Compound; Symmetry; System; Functional; Perpendicular strain ε⊥ along the (001) normal [%]
CaCo₂Si₂; No. 139; +1.2% (001) biaxial strain; r2SCAN; -0.891
VCrNi₈; No. 83; +2.4% (001) biaxial strain; r2SCAN; -3.096
InGa₂P₂As; No. 119; +3.6% (001) biaxial strain; r2SCAN; -3.419
NbN; I41md; -1.2% biaxial strain in the (001) plane; r2SCAN; 0.557
kesterite Cu₂ZnSnSe₄; -; +1% (001) biaxial strain; r2SCAN; -1.244
Sr₂PtH₄; No. 139; +2% (001) biaxial strain; HSE06; -1.039
BaAg₂SiSe₄; No. 121; +1% (001) biaxial strain; HSE06; -1.373
HfAg₅; No. 123; +1% (001) biaxial strain; r2SCAN; -1.493